First-principles data

According to r2SCAN, an In atom (bonded to 6 O; 3.55 Å from the defect) at an O vacancy holding one H (charge +1; as H on metal; the missing O was bonded to 1 In and 3 Zn; nearest metals Zn at 1.9 Å, Zn at 1.9 Å, Zn at 2.5 Å, In at 2.7 Å and In at 3.3 Å) in amorphous In-Zn oxide (In:Zn = 1:3) (remark: such values missed their lab check, which had only other elements; a learned potential made the glass; the structure isn't a minimum in HSE06) has a quadrupole coupling C_Q of ¹¹⁵In of 92 MHz and a field-gradient asymmetry η of 0.79.